an unsupported (111) nanosheet comprising 5 cationic layers of orthorhombic Pca21-Hf<sub>0.5</sub>Zr<sub>0.5</sub>O<sub>2</sub> (polar axis c, Hf and Zr in alternate planes, with 1 H2O taken up on each face per 45 Å² cell) was studied in r²SCAN+rVV10 (remark: not checked against measurements), where its cation interlayer relaxation Δd_1,2 vs. bulk (counted from the P+ surface) equals -1.4 %, its cation interlayer relaxation Δd_2,3 vs. bulk (counted from the P+ surface) equals 0.8 %, its cation interlayer relaxation Δd_3,4 vs. bulk (counted from the P+ surface) equals 0.9 % and its cation interlayer relaxation Δd_4,5 vs. bulk (counted from the P+ surface) equals 0.4 %.
a nonpolar o-phase (Pbcn) ZrO<sub>2</sub> (101) film with 8 layers of metal ions and vacuum on both sides (indexed on a 5.0 × 5.6 × 5.2 Å cell, bare) was studied in r²SCAN+rVV10 (remark: this method missed its lab check; the Pbcn crystal isn't quite a minimum; the film left that phase as it relaxed, and what it became depends on the search), where its deviation of the cation interplanar spacing d_1,2 from its bulk value (planes indexed from the surface, averaged over the two film surfaces) equals -46.8 %, its deviation of the cation interplanar spacing d_2,3 from its bulk value (planes indexed from the surface, averaged over the two film surfaces) equals 43.8 %, its deviation of the cation interplanar spacing d_3,4 from its bulk value (planes indexed from the surface, averaged over the two film surfaces) equals -39.8 % and its deviation of the cation interplanar spacing d_4,5 from its bulk value (planes indexed from the surface, averaged over the two film surfaces) equals 39.6 %.
an isolated slab with 4 metal-atom layers built from bulk P21/c HfO<sub>2</sub> in the (100) orientation (bare) was studied in r²SCAN+rVV10 (remark: this method missed its lab check), where its deviation of the cation interplanar spacing d_1,2 from its bulk value (planes indexed from the surface, averaged over the two film surfaces) equals -2.4 % and its deviation of the cation interplanar spacing d_2,3 from its bulk value (planes indexed from the surface, averaged over the two film surfaces) equals 0.3 %.
Within r²SCAN+rVV10, a free-standing (112)-oriented anatase TiO<sub>2</sub> film (I41/amd, 6 cation layers thick) (with 1 × (O replaced by NH) on each face per 29 Å² cell) (remark: not checked against measurements) is found to have a deviation of the cation interplanar spacing d_1,2 from its bulk value (planes indexed from the surface, averaged over the two film surfaces) of -2.1 %, a deviation of the cation interplanar spacing d_2,3 from its bulk value (planes indexed from the surface, averaged over the two film surfaces) of -0.4 % and a deviation of the cation interplanar spacing d_3,4 from its bulk value (planes indexed from the surface, averaged over the two film surfaces) of -0.5 %.